Calculated properties

PBEsol on r2SCAN geometries predicts that one impact of a neutral 6.8 eV Xe atom on clean Pt(111) surface (snapshot at maximum force on the projectile, 45° off normal, 0 K slab, initial line of flight 1.61 and 1.20 Å from two outermost-layer Pt atoms) (remark: not checked against measurements; one trajectory, not a mean) has a potential energy (relative to the slab at rest and the projectile far away) of 1.22 eV.

PBEsol on r2SCAN geometries predicts that one impact of a neutral 25 eV Ar atom on Si(100)-(2×1):H with one H per dimer Si atom (incident along the normal, on a line that passes 0.35 Å from H 1.4 Å above the top and 0.28 Å from Si at the top, slab at 0 K, at the moment of the greatest force on the projectile) (remark: not checked against measurements; one trajectory, not a mean) has a potential energy (relative to the slab at rest and the projectile far away) of 9.95 eV.